{"formula": "F-passivated 2×1 Si(100) surface with each dimer atom capped by a single F", "case": "one impact of a neutral 35 eV Ar atom, incident along the normal, aimed at a point 0.1 Å from the highest Si atom, on a line that passes 0.59 Å from F 1.5 Å above the top and 0.10 Å from Si at the top, slab at 0 K", "xc": "r²SCAN molecular dynamics", "remark": "one trajectory, not a mean", "greatest depth of the Ar (below the host's highest atom, negative above it) [Å]": -0.67, "closest approach of the projectile to any F atom [Å]": 1.49, "closest approach of the projectile to any Si atom [Å]": 2.04, "greatest recoil energy of any of the slab's Si atoms [eV]": 10.79, "greatest recoil energy of any of the slab's F atoms [eV]": 20.27}